DFT results

## CaF2(111) surface, reaction Ca(PMe3)* + 2 F* → Ca vacancy + CaF2(PMe3)(g) at a top Ca atom (originally bonded to 7 F), in-plane supercell area: 1.52 nm2
ωB97M-V//r2SCAN+rVV10 results
remark: not checked against measurements
desorption energy of the volatile etch product: 6.40 eV

## InF3(01-12) surface, reaction In(OH)* + 2 F* → In vacancy + InF2(OH)(g) at a top In atom (originally bonded to 6 F), in-plane supercell area: 1.17 nm2
RPBE//r2SCAN+rVV10 results
remark: not checked against measurements
desorption energy of the volatile etch product: 3.28 eV

## fluorinated anatase TiO2(101), with 10.3 F per nm², reaction Ti(HCOO)2* + 2 F* → Ti vacancy + TiF2(HCOO)2(g) at a top Ti atom (originally bonded to 4 O and 2 F), 1.16 nm² cell
rev-vdW-DF2//r2SCAN+rVV10 results
remark: not checked against measurements
desorption energy of the volatile etch product: 2.90 eV

## ScF3(100) at its fivefold site, reaction Sc(tfac)3* → Sc vacancy + Sc(tfac)3(g) (tfac = trifluoroacetylacetonate) at a top Sc atom (originally bonded to 5 F), in-plane supercell area: 1.62 nm2
RPBE//r2SCAN+rVV10 results
remark: not checked against measurements; a state may be metastable; crowded by its periodic images; includes a rearrangement of the surface; the vacancy's form may be peculiar to r2SCAN+rVV10
desorption energy of the volatile etch product: 0.07 eV

## α-AlF3 (01-12) surface with one additional AlF3 unit on it, reaction Al(N2H4)2* + 3 F* → AlF3(N2H4)2(g) at the added Al atom (originally bonded to 5 F), in-plane supercell area: 1.92 nm2
RPBE//r2SCAN+rVV10 results
remark: not checked against measurements; a state may be metastable
desorption energy of the volatile etch product: 2.26 eV

## HfO2(-111) (monoclinic, fluorinated surface, 18.3 F/nm²), reaction Hf(tfac)4* → Hf vacancy + Hf(tfac)4(g) (tfac = trifluoroacetylacetonate) at a top Hf atom (originally bonded to 6 F; already out on the surface, 6.3 Å from its lattice site), rebuilt surface, 1.31 nm² simulation cell
HSE06-D3(BJ)//r2SCAN+rVV10 results
remark: not checked against measurements; crowded by its periodic images; includes a rearrangement of the surface; the surface has many rebuilt forms, and lower ones may exist; the surface is metastable, as it has a lower form
desorption energy of the volatile etch product: 3.36 eV

## β-ZrF4(100) with one extra ZrF4 unit, reaction Zr(CF3COO)* + 3 F* → ZrF3(CF3COO)(g) at the added Zr atom (originally bonded to 6 F), in-plane supercell area: 1.54 nm2
RPBE//r2SCAN+rVV10 results
remark: not checked against measurements
desorption energy of the volatile etch product: 0.05 eV

## GaF3(01-12) at its fivefold site, reaction Ga(en)* + 3 F* → Ga vacancy + GaF3(en)(g) (en = ethylenediamine) at a top Ga atom (originally bonded to 5 F), 2.01 nm² cell
HSE06-D3(BJ)//r2SCAN+rVV10 results
remark: not checked against measurements
desorption energy of the volatile etch product: 5.42 eV